{"compound": "4H-SiC", "system": "As–vacancy complex (As_Si–V_C), 4H polytype, charge 0, spin 1/2, on the hexagonal site of Si and the quasi-cubic site of C, about Cs symmetry, nucleus: C with 4 Si at 1.88 to 1.89 Å, 1.88 Å from the atom with the most spin", "method": "HSE06", "smallest-magnitude principal value of the ¹³C hyperfine tensor [MHz]": 28.8, "principal ¹³C hyperfine coupling constant of intermediate magnitude [MHz]": 29.4, "A(¹³C) principal value (largest in magnitude) [MHz]": 40.8, "core-polarization contribution to the ¹³C isotropic hyperfine coupling constant [MHz]": -3.26}